First-principles data

## hydroxylated (0001) surface of hexagonal La2O3 with 10.0 OH groups per nm², reaction O-H* + O-Zr(NEtMe)3* → (O)2Zr(NEtMe)2* + HNEtMe (later ligand exchange; following O-H* + Zr(NEtMe)4 → O-Zr(NEtMe)3* + HNEtMe; the grafted Zr is bonded to one O and one OH of the surface), 1.20 nm² simulation cell
r2SCAN+rVV10 results
d(Zr-O) of the new bond, product: 1.95 Å